Q: What does r2SCAN meta-GGA give for AlBSb2 (R3m)?
A: The mean atomic volume is 24 Å3/atom.

Task: estimate the DFT (PBEsol) result for silver zinc tin sulfide (Ag2ZnSnS4) (I-42m, tetragonal) (at a pressure of 1.5 GPa).
Answer: mean atomic volume 22 Å3/atom